At the rev-vdW-DF2 level, Ge in place of one Mo atom 1.4 Å below the Mo(100) surface (remark: this method missed its lab check on pure metals; run without spin, though it may be magnetic) shows a reaction energy ΔE for host + Ge(s) → Ge-substituted host + Mo(s) of 0.40 eV and an impurity segregation energy, E(this site) − E(same site type 4.6 Å deep) of -0.03 eV.
According to BEEF-vdW on rescaled rev-vdW-DF2 geometries, B-substituted TaSi$_2$(10$\bar{1}$2) (Si-terminated, one Si → B, site depth 1.9 Å) (B shifts off the site during geometry optimization) (remark: the same calculation in rev-vdW-DF2 missed its lab check on pure metals) has a reaction energy of B-for-Si substitution by BH$_3$ gas, with 3/2 H$_2$(g) and solid Si as by-products of 0.50 eV and an impurity segregation energy, E(this site) − E(same site type 4.2 Å deep) of -0.11 eV.
According to r2SCAN+rVV10 on rescaled rev-vdW-DF2 geometries, W in place of one Pt atom 1.0 Å below the Si-terminated PtSi(011) surface (axes b < a < c) (remark: the same calculation in rev-vdW-DF2 missed its lab check on pure metals) has a reaction energy ΔE for host + W(s) → W-substituted host + Pt(s) of 2.17 eV and an impurity segregation energy, E(this site) − E(same site type 4.0 Å deep) of 0.59 eV.
According to r2SCAN+rVV10 on rescaled rev-vdW-DF2 geometries, substitutional Pt at a site 3.0 Å below the Ru(10$\bar{1}$0) surface (remark: the same calculation in rev-vdW-DF2 missed its lab check on pure metals) has a reaction energy ΔE for host + Pt(s) → Pt-substituted host + Ru(s) of 0.13 eV and an impurity segregation energy, E(this site) − E(same site type 4.6 Å deep) of 0.21 eV.